First-principles data

## CdZn3S3Te (space group P3m1)
r²SCAN+rVV10 results
formation energy: -0.8 eV/atom

## NbLaS₄ (space group P2/c, no. 13)
optB88-vdW results
remark: doubtful: it includes the strain energy of another functional's geometry
formation energy: -1.6 eV/atom

## IrTeBr (space group P3m1, no. 156)
RPA@r²SCAN results
formation energy: -0.3 eV/atom

## Bi₂PdBa (space group Cmcm, no. 63)
optPBE-vdW results
formation energy: -0.7 eV/atom

## Sr3P2 (space group P-3m1)
AM05 results
remark: doubtful: it includes the strain energy of another functional's geometry
formation energy: -1.0 eV/atom
expt.: Sr3P2 (phase not stated): formation enthalpy = -160.03 kcal/mol (298 K)

## ScY₂Mg₃ (space group P4/mmm, no. 123)
optB88-vdW results
remark: doubtful: it includes the strain energy of another functional's geometry
formation energy: -0.1 eV/atom

## Cd₄Mg₂S₃Se₃ (space group Cm, no. 8)
MACE-MPA-0 (machine-learned potential) results
formation energy: -0.8 eV/atom

## Ag4CuAu3P4 (space group I-42m)
hybrid DFT (HSE06) results
formation energy: 0.2 eV/atom

## Tl2MgGeS4 (space group I-42m)
hybrid DFT (HSE06) results
formation energy: -0.7 eV/atom

## ZnAu₂Pd₂ (space group I4/mmm, no. 139)
r²SCAN+SOC results
formation energy: -0.3 eV/atom

## CaFe2I6 (space group C2/m)
rVV10 results
formation energy: -0.9 eV/atom

## GaAl3As3Sb (space group Amm2)
MACE-MPA-0 (machine-learned potential) results
formation energy: -0.4 eV/atom

## La2Rh2Sb (space group Immm)
hybrid DFT (HSE06) results
remark: doubtful: it includes the strain energy of another functional's geometry
formation energy: -1.1 eV/atom

## dicesium plutonium hexachloride (Cs₂PuCl₆) (space group P-3m1, no. 164)
TM results
remark: doubtful: it includes the strain energy of another functional's geometry
formation energy: -2.1 eV/atom
expt.: formation enthalpy = -466.9 kcal/mol (298 K, solution calorimetry)

## YCsTe₂ (space group P-3m1, no. 164)
PET-OMat-S (machine-learned potential) results
formation energy: -1.4 eV/atom

## Tl2In2BrCl5 (space group P1)
DFT (r2SCAN) results
formation energy: -1.2 eV/atom

## Ga₃AuLa (space group I4mm, no. 107)
MACE-MPA-0 (machine-learned potential) results
formation energy: -0.7 eV/atom

## Ga₃In₂P₃As₂ (space group R3m, no. 160)
DFT (r2SCAN) results
formation energy: -0.4 eV/atom

## RbSe (space group Immm, no. 71)
r²SCAN+D3(BJ) results
remark: doubtful: it includes the strain energy of another functional's geometry
formation energy: -1.1 eV/atom

## Ta₂BP (space group P6₃/mmc, no. 194)
AM05 results
formation energy: -0.9 eV/atom

## GaCu₂Rh (space group P4/mmm, no. 123)
hybrid DFT (HSE06) results
remark: doubtful: it includes the strain energy of another functional's geometry
formation energy: -0.4 eV/atom

## AuBa₄ (space group Pm-3m, no. 221)
DFT (PBEsol) results
formation energy: -0.3 eV/atom

## TaCuAg₂Te₄ (space group P-42m, no. 111)
DFT (r2SCAN) results
formation energy: -0.3 eV/atom

## BaRhIrSn2 (space group I-4m2)
hybrid DFT (HSE06) results
remark: doubtful: it includes the strain energy of another functional's geometry
formation energy: -0.6 eV/atom

## CaLiBN₂ (space group I-4m2, no. 119)
hybrid DFT (HSE06) results
formation energy: -1.0 eV/atom

## InAg₂Zr (space group P2/m, no. 10)
vdW-DF results
formation energy: 0.0 eV/atom

## AlInCdTe₄ (space group I-4, no. 82)
PET-MAD-S 1.6 (machine-learned potential) results
formation energy: -0.6 eV/atom

## Nb₃W₅ (space group Pm, no. 6)
PBEsol+SOC results
remark: doubtful: it includes the strain energy of another functional's geometry
formation energy: 0.1 eV/atom

## Ga₂Al₂Sb₃As (space group P3m1, no. 156)
DFT (PBEsol) results
formation energy: -0.2 eV/atom

## Al₂SrAs₂ (space group P6₃/mmc, no. 194)
PBEsol+D3 results
formation energy: -0.7 eV/atom

## Ag₂Y₂Ba₂S₂Te₃Se (space group Cm, no. 8)
PET-OMAD-S (machine-learned potential) results
formation energy: -1.5 eV/atom

## Au2CdSnSeSTe2 (space group Cm)
AM05 results
remark: doubtful: it includes the strain energy of another functional's geometry
formation energy: -0.1 eV/atom